Calculated properties

We ran EV93 on the (010) surface of In3GaN2As2 (space group Cm) (9.6 Å film) and found that its VBM depth below vacuum is 4.48 eV.

When the (11-20) surface plane of LiBaAlF6 (space group P312, #149) (7.7-Å-thick slab) is calculated with SCAN+rVV10, the VBM depth below vacuum is 8.05 eV.

We ran HSEsol on a thin film exposing the (001) face of CaMgF4 (thickness t ≈ 8 Å (ordered-cell indices), Br substitution at the outermost F sites) and found that its VBM depth below vacuum is 7.94 eV.

We ran r2SCAN meta-GGA on a thin film exposing the (100) face of barium copper sulfide fluoride (BaCuSF) (~8 Å thick, outermost F replaced by H) and found that its VBM depth below vacuum is 3.61 eV.